[r2SCAN+U] MoSbO4 [P-421m]: highest magnetic moment on any atom = 1.70 μ_B, saturation magnetization = 0.00 T, energy by which FM order is favored over the best competing order = -47 meV per magnetic atom
[r²SCAN] tetragonal BaCoN [P4₂/mmc, No. 131]: highest magnetic moment on any atom = 1.47 μ_B, saturation magnetization = 0.00 T, magnitude of the spin polarisation P at the Fermi energy = 0.00 %, energy by which FM order is favored over the best competing order = -328.8 meV per magnetic atom
[r2SCAN+U] LiYMn3O8 [Cm] (remark: the magnetic order is undecided): highest magnetic moment on any atom = 2.61 μ_B, saturation magnetization = 0.73 T, energy by which FM order is favored over the best competing order = 0.0 meV per magnetic atom
[r²SCAN] orthorhombic B₂BiCaFeO₇ [Cmm2, No. 35]: highest magnetic moment on any atom = 3.70 μ_B, saturation magnetization = 0.00 T, energy by which FM order is favored over the best competing order = -21 meV per magnetic atom
[r2SCAN+U] rhombohedral BF₆Ni [R3̄m, No. 166]: highest magnetic moment on any atom = 2.20 μ_B, saturation magnetization = 0.00 T
[r2SCAN+rVV10] VF2 [P-3m1]: highest magnetic moment on any atom = 2.25 μ_B, saturation magnetization = 0.00 T, energy by which FM order is favored over the best competing order = -16.2 meV per magnetic atom
[r²SCAN] orthorhombic CoN₂V [Pna2₁, No. 33]: highest magnetic moment on any atom = 1.98 μ_B, saturation magnetization = 0.54 T, magnitude of the spin polarisation P at the Fermi energy = 100 %, energy by which FM order is favored over the best competing order = 12.7 meV per magnetic atom
[r²SCAN] Y2MnCoSn2 [P21/m]: highest magnetic moment on any atom = 4.00 μ_B, saturation magnetization = 0.00 T, magnitude of the spin polarisation P at the Fermi energy = 0.00 %, energy by which FM order is favored over the best competing order = -81 meV per magnetic atom
[r2SCAN+U] rhombohedral FeFr₂NiO₄ [R3̄, No. 148]: highest magnetic moment on any atom = 3.62 μ_B, saturation magnetization = 0.00 T, energy by which FM order is favored over the best competing order = -388 meV per magnetic atom
[r2SCAN+U] orthorhombic NiO₆RuTa [Pmmm, No. 47]: highest magnetic moment on any atom = 1.67 μ_B, saturation magnetization = 0.00 T
[r2SCAN+U] monoclinic CdHoMnO₆Sc [P2₁, No. 4] (remark: 4f moments left out): highest magnetic moment on any atom = 2.60 μ_B, saturation magnetization = 0.00 T, energy by which FM order is favored over the best competing order = -3 meV per magnetic atom
[r2SCAN+rVV10] triclinic Au₂CoTe₅ [P1̄, No. 2] (remark: the magnetic order is undecided): highest magnetic moment on any atom = 1.11 μ_B, saturation magnetization = 0.03 T, magnitude of the spin polarisation P at the Fermi energy = 21 %, energy by which FM order is favored over the best competing order = 2 meV per magnetic atom
[r2SCAN+U] tetragonal AlO₄V₂ [I4₁/amd, No. 141]: highest magnetic moment on any atom = 1.82 μ_B, energy by which FM order is favored over the best competing order = -194 meV per magnetic atom
[r2SCAN+U] hexagonal manganese(II) oxide [P6₃/mmc, No. 194]: highest magnetic moment on any atom = 4.24 μ_B, saturation magnetization = 0.00 T, energy by which FM order is favored over the best competing order = -89.2 meV per magnetic atom; vs lab value: MnO (rock-salt, Fm-3m): ordered moment 4.7 μB (for Mn)
[r²SCAN] trigonal CoNaS₃Ta [P3m1, No. 156]: highest magnetic moment on any atom = 2.06 μ_B, saturation magnetization = 0.00 T, energy by which FM order is favored over the best competing order = -150 meV per magnetic atom
[r²SCAN] Ti2NbC2 [R-3m]: highest magnetic moment on any atom = 0.16 μ_B, saturation magnetization = 0.13 T, magnitude of the spin polarisation P at the Fermi energy = 1 %, energy by which FM order is favored over the best competing order = 11 meV per magnetic atom
[r²SCAN] orthorhombic Gd₄O₅ [Immm, No. 71]: highest magnetic moment on any atom = 6.90 μ_B, saturation magnetization = 0.00 T, magnitude of the spin polarisation P at the Fermi energy = 0.00 %, energy by which FM order is favored over the best competing order = -25 meV per magnetic atom
[r2SCAN+rVV10] monoclinic GaLaMg₂MnP₄ [P2₁/m, No. 11]: highest magnetic moment on any atom = 2.96 μ_B, saturation magnetization = 0.00 T, magnitude of the spin polarisation P at the Fermi energy = 0.00 %
[r²SCAN] orthorhombic AsFeTi [Pnma, No. 62]: highest magnetic moment on any atom = 2.50 μ_B, saturation magnetization = 0.00 T, magnitude of the spin polarisation P at the Fermi energy = 0.00 %, energy by which FM order is favored over the best competing order = -39 meV per magnetic atom
[r2SCAN+rVV10] orthorhombic F₇LaRu [P2₁2₁2₁, No. 19] (remark: the magnetic order is undecided): highest magnetic moment on any atom = 1.15 μ_B, saturation magnetization = 0.20 T, energy by which FM order is favored over the best competing order = 0.0 meV per magnetic atom
[r²SCAN] monoclinic ErFeZn₂ [C2, No. 5] (remark: 4f moments left out; the magnetic order is undecided): highest magnetic moment on any atom = 2.41 μ_B, saturation magnetization = 0.10 T, magnitude of the spin polarisation P at the Fermi energy = 4 %, energy by which FM order is favored over the best competing order = -7 meV per magnetic atom
[r2SCAN+U] tetragonal vanadium dioxide [P4₂/m, No. 84]: highest magnetic moment on any atom = 0.82 μ_B, saturation magnetization = 0.39 T, energy by which FM order is favored over the best competing order = 5 meV per magnetic atom
[r²SCAN] double perovskite Ba₂MoO₆Y: highest magnetic moment on any atom = 0.52 μ_B, saturation magnetization = 0.08 T, energy by which FM order is favored over the best competing order = 25 meV per magnetic atom
[r²SCAN] BaLa5Ir3 [C2/m] (remark: the magnetic order is undecided): highest magnetic moment on any atom = 0.09 μ_B, magnitude of the spin polarisation P at the Fermi energy = 12 %